3C-SiC, B_i defect, defect charge of +3; PBEsol; B–C distance to the 4 nearest C neighbors: 1.75 Å; k_stretch(B–C) for the 4 nearest C atoms: 1.8 eV/Å²; B–Si distance to the 6 nearest Si neighbors: 2.30 Å; k_stretch(B–Si) for the 6 nearest Si atoms: 5.5 eV/Å²